Within DFT-PBEsol, SrLi2I4 (No. 12) (at the lattice parameters of Li2CaI4) (remark: without LO-TO splitting) is found to have an ω_max(Γ) of 336 cm⁻¹.
Within r2SCAN+D3(BJ)-ATM, TaLaBa2O6 (No. 148) (-2% equibiaxial strain in (0001)) (remark: without LO-TO splitting) is found to have an ω_max(Γ) of 813 cm⁻¹.
Cs3TlF4 (R3m) (-1% biaxial strain in the (0001) plane) was studied in PET-MAD-S 1.6 (machine-learned potential) (remark: without LO-TO splitting), where its ω_max(Γ) equals 227 cm⁻¹.
C2H6Zn (No. 14) (external pressure of 1 GPa) was studied in rVV10 (remark: without LO-TO splitting), where its ω_max(Γ) equals 3041 cm⁻¹.
Na2KP (No. 59) was studied in DFT (LDA) (remark: without LO-TO splitting), where its ω_max(Γ) equals 240 cm⁻¹.
ZnBeGe2As4 (No. 82) (+2.25% [100]/[001] shear strain) was studied in PET-MAD-S 1.6+D3(BJ) (machine-learned potential) (remark: without LO-TO splitting), where its ω_max(Γ) equals 523 cm⁻¹.
CaOF (C2/m) was studied in DFT-r2SCAN (remark: without LO-TO splitting), where its ω_max(Γ) equals 899 cm⁻¹.
Within DFT-r2SCAN, InCo2Hf (No. 225) (remark: without LO-TO splitting) is found to have an ω_max(Γ) of 209 cm⁻¹.
NaAcPH (P4/nmm) was studied in DFT-PBEsol (remark: without LO-TO splitting), where its ω_max(Γ) equals 972 cm⁻¹.
AlB2-type HfB2 (P6/mmm) (+1.5% uniaxial strain along [11-20]) was studied in rev-vdW-DF2 (remark: without LO-TO splitting), where its ω_max(Γ) equals 797 cm⁻¹.
Ga2NAs (No. 115) (at the lattice parameters of Ga2NP) was studied in SevenNet-l3i5+D3(BJ) (machine-learned potential) (remark: without LO-TO splitting), where its ω_max(Γ) equals 452 cm⁻¹.
Within SevenNet-0 (machine-learned potential), WNbHfC2 (No. 160) (remark: without LO-TO splitting) is found to have an ω_max(Γ) of 555 cm⁻¹.
Within DFT-PBEsol, SnMgCuNaSe4 (No. 82) (remark: without LO-TO splitting) is found to have an ω_max(Γ) of 283 cm⁻¹.
Ga2Sb (No. 194) (+1.2% strain applied along the [0001] axis) was studied in PET-OMAD-S (machine-learned potential) (remark: without LO-TO splitting), where its ω_max(Γ) equals 131 cm⁻¹.
Within DFT-PBEsol, Ni2Ta2Y (No. 139) (remark: without LO-TO splitting) is found to have an ω_max(Γ) of 264 cm⁻¹.
Sc3LaO6 (No. 148) was studied in PET-OMat-S (machine-learned potential) (remark: without LO-TO splitting), where its ω_max(Γ) equals 599 cm⁻¹.